First-principles data

Task: estimate the r2SCAN on HSE06 geometries result for the vacancy–Ge complex (V(N)–Ge(Si)) in β-silicon nitride (defect charge 0, S = 1/2, N position (3 × Si, d_avg = 1.73 Å), ~Cs point symmetry).
Answer: combined contribution of all germanium atoms to the net spin magnetisation 0.08 electrons, combined contribution of all nitrogen atoms to the net spin magnetisation 0.31 electrons and combined contribution of all silicon atoms to the net spin magnetisation 0.60 electrons